Calculated properties

SiHCl3 adsorbed on Co/Si-terminated CoSi(100) precovered with 1.3 iPr-amd per nm², 1.56 nm² cell, iPr-amd: N,N'-diisopropylacetamidinate by rev-vdW-DF2 → q_Bader(ads) -0.06 e, Δφ on adsorption 0.04 eV, wavenumber of the stiffest harmonic adsorbate mode 2201 1/cm
EtSH adsorbed on amorphous Si3N4 with 4.3 F and 4.3 NH per nm², coverage 0.86 per nm², intact by r²SCAN+rVV10 (remark: one small patch, and a learned potential made the glass; the surface is metastable, as it has a lower form) → total Bader charge summed over the adsorbate atoms, net of nuclear charge 0.04 e, adsorption-induced vacuum level shift -0.36 eV
H2O2 adsorbed on Mo(110) precovered with 2.3 (EtCp) per nm², 1.75 nm² cell by rev-vdW-DF2 (remark: an adsorbed state may be short-lived) → q_Bader(ads) -0.13 e, Δφ on adsorption 0.15 eV, wavenumber of the stiffest harmonic adsorbate mode 3575 1/cm
oxygen adatom on the (111) face of iridium with a pre-existing C5H5 adlayer of 1.9 rings per nm², 1.61 nm² surface supercell by rev-vdW-DF2 (remark: the layer has a lower arrangement that the search missed) → q_Bader(ads) -0.82 e, Δφ on adsorption 0.05 eV, wavenumber of the stiffest harmonic adsorbate mode 483 1/cm
RuCp2 adsorbed on zinc-blende ZnS(110), with one H2S for each top Zn, a third of them split into SH and H, coverage 0.82 per nm², intact by r²SCAN+rVV10 (remark: the surface is metastable, as it has a lower form) → total Bader charge summed over the adsorbate atoms, net of nuclear charge 0.03 e, adsorption-induced vacuum level shift -0.44 eV
ScI3 adsorbed on Al/Sc-terminated Al3Sc(111) precovered with 5.2 I per nm², 1.16 nm² cell by rev-vdW-DF2 (remark: an adsorbed state may be short-lived) → q_Bader(ads) -0.26 e, Δφ on adsorption 0.44 eV, wavenumber of the stiffest harmonic adsorbate mode 268 1/cm
Pt(MeCp)Me3 adsorbed on fluorinated anatase TiO2(101), with 5.2 terminal F and 5.2 bridging F per nm², coverage 0.86 per nm², intact by r²SCAN+rVV10 (remark: the gap nearly closes, so it's sensitive to the cell and method) → total Bader charge summed over the adsorbate atoms, net of nuclear charge 0.49 e, adsorption-induced vacuum level shift -1.76 eV, adsorbate spin magnetic moment from Hirshfeld partitioning (absolute value) 0.48 μB
C2H6/Ge(100)-(2×1) with OH and H on opposite ends of each dimer and every OH on the same side of the row, molecular adsorbate, areal density 0.78 nm⁻² by r²SCAN+rVV10 → total Bader charge summed over the adsorbate atoms, net of nuclear charge -0.01 e, adsorption-induced vacuum level shift -0.05 eV
Ti(CH3)Cl3 adsorbate on the Si termination of TiSi2(111) (C54 structure) with an existing iodine adlayer of 5.9 atoms nm⁻², 1.36 nm² surface supercell by rev-vdW-DF2 (remark: an adsorbed state may be short-lived; the layer has a lower arrangement that the search missed) → q_Bader(ads) -0.05 e, Δφ on adsorption 0.20 eV, wavenumber of the stiffest harmonic adsorbate mode 3005 1/cm
SiI(ads) on HfSi(210) (Si-term., b < c < a) by rev-vdW-DF2 (remark: some starts fell apart, so it may be short-lived) → q_Bader(ads) -0.47 e, adsorption-induced work function change at a coverage of one adsorbate per 1.07 nm² 0.17 eV, wavenumber of the stiffest harmonic adsorbate mode 269 1/cm
atomic F adsorbed on Si-terminated tetragonal MoSi2(112) precovered with 16.9 F per nm², 1.24 nm² cell by rev-vdW-DF2 (remark: the surface itself rearranges; the layer has a lower arrangement that the search missed; may include a further rebuilding of the surface) → q_Bader(ads) -0.83 e, Δφ on adsorption 0.19 eV, wavenumber of the stiffest harmonic adsorbate mode 688 1/cm
Co(Me-amd)2 adsorbed on Si-terminated CoSi2(111) precovered with 5.4 CH3 per nm², 1.49 nm² cell, Me-amd: N,N'-dimethylacetamidinate by rev-vdW-DF2 (remark: the surface itself rearranges; an adsorbed state may be short-lived) → q_Bader(ads) -1.23 e, Δφ on adsorption -1.06 eV, wavenumber of the stiffest harmonic adsorbate mode 3092 1/cm
Ta(NtBu)(NEt2)3 adsorbed on fluorinated β-Ga2O3(010), with 2.9 terminal F and 8.7 bridging F per nm², molecular adsorbate, areal density 0.49 nm⁻² by r²SCAN+rVV10 (remark: the surface is metastable, as it has a lower form) → total Bader charge summed over the adsorbate atoms, net of nuclear charge 0.54 e, adsorption-induced vacuum level shift -1.33 eV
H2/GaN(0001) with OH and H2O on the top-layer Ga atoms in a 3:1 ratio, molecular adsorbate, areal density 0.95 nm⁻² by r²SCAN+rVV10 (remark: the slab has an unscreened polarization field; the surface is metastable, as it has a lower form) → total Bader charge summed over the adsorbate atoms, net of nuclear charge 0.00 e, adsorption-induced vacuum level shift 0.00 eV
Al(CH3)3 adsorbed on Ru(0001) already carrying 9.8 O adatoms per square nanometre, 1.02 nm² surface supercell by rev-vdW-DF2 (remark: an adsorbed state may be short-lived) → q_Bader(ads) 0.66 e, Δφ on adsorption -0.92 eV, wavenumber of the stiffest harmonic adsorbate mode 3031 1/cm
EtOH adsorbed on chlorinated α-Al2O3(0001), with 5.1 terminal Cl and 5.1 bridging OH per nm², molecular adsorbate, areal density 0.73 nm⁻² by r²SCAN+rVV10 → total Bader charge summed over the adsorbate atoms, net of nuclear charge 0.02 e, adsorption-induced vacuum level shift -0.85 eV
SiH3 on Si-terminated MnP-type RhSi(011) (cell axes b < a < c) pre-covered with 8.8 Cl/nm², 1.58 nm² surface supercell by rev-vdW-DF2 → q_Bader(ads) 0.46 e, Δφ on adsorption -0.11 eV, wavenumber of the stiffest harmonic adsorbate mode 2204 1/cm
Ru(CO)4 adsorbed on Ru/Si-terminated CsCl-type RuSi(110) precovered with 4.1 CO per nm², 0.97 nm² surface supercell by rev-vdW-DF2 (remark: it may split as it lands) → q_Bader(ads) -0.47 e, Δφ on adsorption 0.21 eV, wavenumber of the stiffest harmonic adsorbate mode 2030 1/cm
GaEt3 on bare Pd(111), molecular adsorbate, areal density 0.95 nm⁻² by r²SCAN+rVV10 (remark: at best metastable, as a reacted form is lower in r2SCAN+rVV10) → total Bader charge summed over the adsorbate atoms, net of nuclear charge -0.03 e, ΔΦ -0.52 eV
CH2OH adsorbed on Rh(211) precovered with 5.6 Cl per nm², 1.07 nm² cell by rev-vdW-DF2 → q_Bader(ads) -0.01 e, Δφ on adsorption -0.06 eV, wavenumber of the stiffest harmonic adsorbate mode 3218 1/cm
Ni(dmap) adsorbed on Al-terminated NiAl(100), dmap: 1-dimethylamino-2-propoxide by rev-vdW-DF2 → q_Bader(ads) -2.35 e, adsorption-induced work function change at a coverage of one adsorbate per 1.0 nm² -1.23 eV, wavenumber of the stiffest harmonic adsorbate mode 3047 1/cm
acetylacetone (enol) adsorbed on 4H-SiC(000-1), with one H on each top C atom, molecular adsorbate, areal density 1.02 nm⁻² by r²SCAN+rVV10 → total Bader charge summed over the adsorbate atoms, net of nuclear charge -0.01 e, adsorption-induced vacuum level shift -0.14 eV
P(CH3)2 adsorbed on Al/Cu-terminated η2-CuAl(001) (axes b < c < a) by rev-vdW-DF2 → q_Bader(ads) -0.75 e, adsorption-induced work function change at a coverage of one adsorbate per 1.23 nm² -0.44 eV, wavenumber of the stiffest harmonic adsorbate mode 3016 1/cm
Cp2Ru on a clean Re(0001) surface, molecular adsorbate, areal density 0.95 nm⁻² by r²SCAN+rVV10 (remark: partly dissociated, with a bond stretched by over 18%; at best metastable, as a reacted form is lower in r2SCAN+rVV10) → total Bader charge summed over the adsorbate atoms, net of nuclear charge -0.83 e, ΔΦ -1.52 eV